First-principles data

compound & symmetry & case & functional & result \\
\hline
Ca2MgPd2 & Immm & neutral Ca vacancy, Ca-rich & DFT-r2SCAN & formation energy of the unrelaxed defect 2.53 eV \\
CdAl₄P₄Se & No. 160 & - & HSE06 with spin–orbit coupling & Seebeck coefficient α at 900 K without doping -698 uV/K \\
MgCoP₄O₁₂ & No. 15 & evaluated at temperature T = 600 K & r2SCAN+U & frequency below which phonons contribute 50% of κ_L 65 cm^-1 \\
Zr₄PtAl & No. 97 & - & DFT-r2SCAN & EFG V_zz (Pt) -4.38 ×10²¹ V/m²; asymmetry parameter of the electric field gradient at Pt 0.00 \\